Calculated properties

| crystal | system | method | remark | result |
|---|---|---|---|---|
| m-hafnium oxide | substitutional B impurity at the Hf site, q = -1, B relaxed off-site to a vacancy–interstitial-like geometry, no electron–phonon scattering, defect density 1e20 cm⁻³ | HSE06 (partly with r2SCAN force constants) + T-matrix and Boltzmann transport | the same calculation in r2SCAN missed its lab check on dopants that give free carriers; the defect's scattering is probably a little low; the host's anharmonic force constants fit less well than usual | average defect scattering rate of 1.5 THz phonons from the force-constant difference alone 14 ns⁻¹; average defect scattering rate of 2 THz phonons from the force-constant difference alone 59 ns⁻¹; average defect scattering rate of 3 THz phonons from the force-constant difference alone 100 ns⁻¹; average defect scattering rate of 4 THz phonons from the force-constant difference alone 94 ns⁻¹; average defect scattering rate of 6 THz phonons from the force-constant difference alone 120 ns⁻¹; average defect scattering rate of 8 THz phonons from the force-constant difference alone 120 ns⁻¹ |
| Ce_Hf defect at the head-to-tail 90° (011) domain wall in Pca21 HfO₂ | b↔c twin, operation (a,c,b), charge state 0, defect at (0, 0, 0) in the nonpolar parent cell, one defect per 74 Å² of domain wall | r2SCAN on r2SCAN+rVV10 geometries | not checked against measurements | magnitude of the defect energy difference between the two domains 0.000 eV |
| Si-substituted Pca2₁ HfO₂, 6.25% of cation sites | (001) thin film under -2% biaxial strain, one quasirandom Hf₃₀Si₂O₆₄ supercell | r2SCAN+rVV10 | - | V per cation 32.08 Å³; average anion off-centering along the polar direction, relative to the fluorite sites 0.254 Å; mean biaxial stress (tension positive) -8.5 GPa |
| S_O substitutional defect at the 180° DW on (213̄0) in wz-ZnO | IDB* wall with one kink per 2.5 unit cells, moving by kink propagation, q = 0, wall area per defect 89 Å² | r2SCAN on r2SCAN+rVV10 geometries | not checked against measurements | energy barrier for the DW to step through the point defect, easy direction of motion 0.389 eV; barrier to the wall stepping through the defect in the less favourable direction 0.393 eV; overall DW propagation barrier across the defect site (easier direction) 0.524 eV; largest overall uphill energy for the domain wall to get past the defect, harder of the two directions 0.540 eV; clean-wall barrier for an equal wall area 0.486 eV |
| substitutional N on the O site in amorphous Ga-Zn-O (Ga:Zn = 1:2) | parent site O, CN = 4: Ga (1.92 Å), Zn (1.96, 1.99, 2.09 Å) | DD-PBE0 | a learned potential made the glass; not checked against measurements, and a related check on crystals missed; one site in one model | (+/-) transition level below the conduction band 1.91 eV; (+/-) transition level above the valence band 1.86 eV |
| Ru monomer at an A step (square microfacet) on Ru(0001), with Ag at every third edge site | - | PBEsol | the same calculation in r2SCAN+rVV10 missed its lab check on barriers; the adatom is metastable, as it's lower once it enters or rearranges the surface; the added element's arrangement is assumed | hop barrier on the terrace at the top of the step 0.993 eV; energy barrier for hops parallel to the step, at its lower edge 1.699 eV; step-down diffusion barrier via the hopping mechanism, relative to the upper-edge site 1.051 eV; EES (hopping), descent saddle relative to terrace saddle 0.528 eV; step-edge exchange barrier for downward transport, referenced to the adatom at the upper edge 0.484 eV; Ehrlich-Schwoebel (ES) barrier, exchange mechanism, as descent saddle minus terrace saddle -0.040 eV |
| cleavage of the Ti–O bond by H₃PO₄ in water for the Ti(OH)₃-OTi(OH)₃ cluster model of TiO₂ | 3 additional explicit water molecules, 1 M etchant, pathway in which the metal first binds the incoming group | r2SCAN-D4/SMD//B3LYP-D4 | this method missed its lab check; includes the metal's uptake of water; the metal may hold too few waters; forms with a further bridge, which can be much lower, were left out | Gibbs free energy of the reactant complex relative to the separated reactants at 25 °C -12.8 kJ/mol; free energy of the Ti–O bond-forming transition state TS1 relative to the isolated reactants at 25 °C -1.9 kJ/mol; ΔG of the first intermediate (bond unbroken, new non-aqua ligand on the metal) vs. separated reactants at 25 °C -25.6 kJ/mol; free energy of the second transition state (formation of the Ti–O bond) relative to the isolated reactants at 25 °C -21.5 kJ/mol; G(INT2) − G(separated reactants) at 25 °C (bond intact, new non-aqua ligand on the metal) -43.5 kJ/mol; G(TS3, H transfer) − G(isolated reactants) at 25 °C -8.8 kJ/mol |
| wet chemical oxidation of the Ge-Si bond in SiGe (cluster model Ge(OH)₂F-SiH₃) by aqueous H₂O₂ | 3 additional explicit water molecules, 1 M etchant, stepwise oxidation | LC-ωPBE-D3(BJ)/SMD//B3LYP-D4 | this method missed its lab check | relative free energy of the product complex (PC) at 25 °C, with the sum of the isolated reactants set to zero -413.9 kJ/mol |